Computed values

At the one-shot HSE06 on r2SCAN+rVV10 orbitals and geometries level, an unsupported 5-cation-layer (111) slab cleaved from ferroelectric o-ZrO2 (Pca21) (c-axis polarization, 1 H2O added to each side of the slab, in-plane cell area 46 Å²) (remark: not checked against measurements; it may have no barrier to the lower form; sensitive to the arrangement of H; only metastable; the k-mesh can miss a band edge) shows an IP of the P+ surface of 6.44 eV, an ionization energy (IE) at the face with negative polarization charge of 7.99 eV, an electron affinity (positive polarization face) of 1.90 eV, an EA of the negatively polarized surface of 3.44 eV and a calculated E_gap (counting any surface states) of 4.55 eV. At the HSE06 on r2SCAN+rVV10 geometries level, a free-standing (100) film of 8 cation layers cut from tetragonal (P42/nmc) HfO2 (indexed on a 3.6 × 3.6 × 5.2 Å cell, at +3% biaxial strain, bare) (remark: not checked against measurements; the film left that phase as it relaxed, and what it became depends on the search; the k-mesh can miss a band edge) shows a VBM depth below the mean vacuum level of the two faces of 6.82 eV, an average electron affinity (EA) of the top and bottom surfaces of 1.49 eV and a calculated E_gap (counting any surface states) of 5.33 eV. At the HSE06 on r2SCAN+rVV10 geometries level, an unsupported 8-cation-layer (001) slab cleaved from ferroelectric o-Hf0.5Zr0.5O2 (Pca21) (polar c axis, alternating Hf/Zr layers, bare surfaces named for the polarization before relaxation) (remark: not checked against measurements; the film left that phase as it relaxed, and what it became depends on the search; the k-mesh can miss a band edge) shows an IP of the P+ surface of 8.06 eV, an ionization energy (IE) at the face with negative polarization charge of 8.22 eV, an electron affinity (positive polarization face) of 2.73 eV, an EA of the negatively polarized surface of 2.89 eV and a calculated E_gap (counting any surface states) of 5.33 eV. According to HSE06 on r2SCAN+rVV10 geometries, an unsupported orthorhombic TiO2(001) film (α-PbO2 type, Pbcn, 4 cation layers) (indexed with a = 4.5 Å, b = 5.5 Å, c = 4.9 Å, no adsorbates) (remark: this method missed its lab check; the k-mesh can miss a band edge) has an ionization energy from the bulk VBM averaged over both surfaces of 8.17 eV. At the r2SCAN+rVV10 level, a free-standing (100) film of 6 cation layers cut from body-centred tetragonal (P42/mnm) AlN (indexed with a = 5.3 Å, b = 5.3 Å, c = 3.1 Å, no adsorbates) (remark: not checked against measurements; the k-mesh can miss a band edge) shows a VBM depth below the mean vacuum level of the two faces of 5.86 eV, an average electron affinity (EA) of the top and bottom surfaces of 2.12 eV and a calculated E_gap (counting any surface states) of 3.74 eV. According to r2SCAN+rVV10, a free-standing θ-Al2O3(001) slab (C2/m) with 4 cation layers (indexed with a = 11.8 Å, b = 2.9 Å, c = 5.6 Å, no adsorbates) (remark: not checked against measurements; it may have no barrier to the lower form; only metastable; the k-mesh can miss a band edge) has a VBM depth below the mean vacuum level of the two faces of 7.76 eV, an average electron affinity (EA) of the top and bottom surfaces of 3.20 eV and a calculated E_gap (counting any surface states) of 4.56 eV.